Computed values

Experiment gives ZrN (Fm-3m) a Poisson's ratio of 0.25. We ran MACE-MPA-0 (machine-learned potential) on ZrN (zirconium nitride) in P-62m and found that its C44 is 81.82 GPa and its VRH Poisson's ratio is 0.313.

We ran MACE-MPA-0 (machine-learned potential) on Y8InSb3Te4 in R-3m and found that its C44 is 45.67 GPa, its VRH Poisson's ratio is 0.267, its aggregate compressional wave velocity V_P is 3.980 km/s, its v_t (polycrystal) is 2.243 km/s and its θ_D from the mean sound velocity is 239.2 K.

When GaSc4YN6 in P3m1 (in the YSc4InN6 lattice) is calculated with MACE-MPA-0 (machine-learned potential), the C44 is 78.33 GPa, the VRH Poisson's ratio is 0.242, the aggregate compressional wave velocity V_P is 7.612 km/s, the v_t (polycrystal) is 4.442 km/s and the θ_D from the mean sound velocity is 635.3 K.

We ran PET-OMat-S (machine-learned potential) on ZrMnSc2O6 in R3 and found that its C44 is 65.44 GPa, its VRH Poisson's ratio is 0.315, its aggregate compressional wave velocity V_P is 7.391 km/s, its v_t (polycrystal) is 3.840 km/s and its θ_D from the mean sound velocity is 554.3 K.

When GaTlIr2Fe2Hf2 in P-4m2 is calculated with PET-OMat-S (machine-learned potential), the C44 is 89.26 GPa, the VRH Poisson's ratio is 0.317, the aggregate compressional wave velocity V_P is 4.254 km/s, the v_t (polycrystal) is 2.201 km/s and the θ_D from the mean sound velocity is 292.4 K.

We ran DFT-PBEsol on AuCuSr4As2 in P4/mmm and found that its C44 is 24.47 GPa, its VRH Poisson's ratio is 0.235, its aggregate compressional wave velocity V_P is 3.747 km/s, its v_t (polycrystal) is 2.205 km/s and its θ_D from the mean sound velocity is 244.9 K.

When AlNb2V3 in P4/mmm is calculated with PET-OMat-S (machine-learned potential), the C44 is 7.77 GPa, the VRH Poisson's ratio is 0.425, the aggregate compressional wave velocity V_P is 5.338 km/s, the v_t (polycrystal) is 1.926 km/s and the θ_D from the mean sound velocity is 260.9 K.

When Pd2LaGeSb in P4/nmm is calculated with MACE-MPA-0 (machine-learned potential), the C44 is 34.14 GPa, the VRH Poisson's ratio is 0.353, the aggregate compressional wave velocity V_P is 3.962 km/s, the v_t (polycrystal) is 1.889 km/s and the θ_D from the mean sound velocity is 227.7 K.

We ran MACE-MPA-0 (machine-learned potential) on Pb3GeSe4 in I4/mmm and found that its C44 is 13.76 GPa, its VRH Poisson's ratio is 0.291, its aggregate compressional wave velocity V_P is 3.252 km/s, its v_t (polycrystal) is 1.765 km/s and its θ_D from the mean sound velocity is 192.0 K.

We ran Stillinger-Weber (force field) on Zn5Cd3S6Te2 in P3m1 and found that its C44 is 30.07 GPa, its VRH Poisson's ratio is 0.310, its aggregate compressional wave velocity V_P is 5.309 km/s, its v_t (polycrystal) is 2.787 km/s and its θ_D from the mean sound velocity is 322.6 K.

When AgRaSH in P4/nmm is calculated with PET-MAD-S 1.6 (machine-learned potential), the C44 is 19.21 GPa, the VRH Poisson's ratio is 0.327, the aggregate compressional wave velocity V_P is 3.172 km/s, the v_t (polycrystal) is 1.608 km/s and the θ_D from the mean sound velocity is 188.7 K.

We ran PET-OMat-S (machine-learned potential) on Ag4Nb in I4/m and found that its C44 is 44.17 GPa, its VRH Poisson's ratio is 0.387, its aggregate compressional wave velocity V_P is 3.881 km/s, its v_t (polycrystal) is 1.665 km/s and its θ_D from the mean sound velocity is 214.6 K.